* α-beryllium monoxide, Cuᵢ, in the energetically most favorable arrangement on its migration route: DFT (PBEsol) (remark: a rival form or path lies close; the supercell may bias an open shell's anisotropy; not checked against measurements) lowest principal value of the force dipole tensor at defect charge q = 0 (positive when it dilates the crystal) 19.4 eV, second-largest principal component of the elastic dipole tensor for charge state 0 (positive if the defect expands the lattice) 21.7 eV, largest principal value of the elastic dipole tensor in charge state 0 (positive for lattice expansion) 33.4 eV
* alpha-quartz silicon(IV) oxide in P3₂21, No. 154, Liᵢ–Ga_{Si} center, ground-state structure at each charge state q: DFT (r2SCAN) (remark: not checked against measurements) lowest principal value of the force dipole tensor at defect charge q = 0 (positive when it dilates the crystal) 1.9 eV, second-largest principal component of the elastic dipole tensor for charge state 0 (positive if the defect expands the lattice) 2.2 eV, largest principal value of the elastic dipole tensor in charge state 0 (positive for lattice expansion) 6.5 eV
* 4H-carborundum, B_{C}–As_{Si} center, ground-state structure at each charge state q: DD-r2SCAN (remark: not checked against measurements) algebraically smallest eigenvalue of Pij, the elastic dipole tensor, in the +1 charge state with EF at the valence-band edge (positive if the crystal expands) 4.6 eV, intermediate principal value of the elastic dipole tensor (positive = expansive) for charge state +1, Fermi level at the VBM 9.6 eV, largest principal value of the elastic dipole tensor in charge state +1 with the Fermi level at the VBM (positive for lattice expansion) 14.2 eV
* zinc-blende gallium monophosphide in F-43m, No. 216, O_{P}–Mg_{Ga} center, ground-state structure at each charge state q: DFT (r2SCAN) (remark: not checked against measurements) lowest principal value of the force dipole tensor at defect charge q = 0 (positive when it dilates the crystal) -7.6 eV, second-largest principal component of the elastic dipole tensor for charge state 0 (positive if the defect expands the lattice) -7.6 eV, largest principal value of the elastic dipole tensor in charge state 0 (positive for lattice expansion) -5.8 eV
* bcc columbium, S_{Nb}: DFT (PBEsol) (remark: this method missed its lab check) lowest principal value of the force dipole tensor (positive when it dilates the crystal) -6.2 eV, intermediate eigenvalue of the elastic dipole tensor (positive for lattice expansion) -6.2 eV, elastic dipole tensor, max. principal value (> 0 for expansion) -1.4 eV
* bixbyite scandium sesquioxide, Agᵢ, in the energetically most favorable arrangement on its migration route: hybrid DFT (HSE06) (remark: a rival form or path lies close; not checked against measurements) algebraically smallest eigenvalue of Pij, the elastic dipole tensor, in the +1 charge state with EF at the valence-band edge (positive if the crystal expands) 14.0 eV, intermediate principal value of the elastic dipole tensor (positive = expansive) for charge state +1, Fermi level at the VBM 17.6 eV, largest principal value of the elastic dipole tensor in charge state +1 with the Fermi level at the VBM (positive for lattice expansion) 17.6 eV
* alpha-quartz germanium(IV) oxide, N_{O}–Hf_{Ge} center, ground-state structure at each charge state q: DD-r2SCAN (remark: the pair may not be bound; the supercell may bias an open shell's anisotropy; not checked against measurements) lowest principal value of the force dipole tensor at defect charge q = 0 (positive when it dilates the crystal) 1.6 eV, second-largest principal component of the elastic dipole tensor for charge state 0 (positive if the defect expands the lattice) 4.2 eV, largest principal value of the elastic dipole tensor in charge state 0 (positive for lattice expansion) 8.1 eV
* beta-Si3N4 in P63/m, Al on Si's site next to B on Si's site, in its lowest form at each charge: hybrid DFT (HSE06) (remark: the supercell may bias an open shell's anisotropy; not checked against measurements) algebraically smallest eigenvalue of Pij, the elastic dipole tensor, in the -1 charge state with EF at the valence-band edge (positive if the crystal expands) -5.8 eV, intermediate principal value of the elastic dipole tensor (positive = expansive) for charge state -1, Fermi level at the VBM -4.2 eV, largest principal value of the elastic dipole tensor in charge state -1 with the Fermi level at the VBM (positive for lattice expansion) -0.8 eV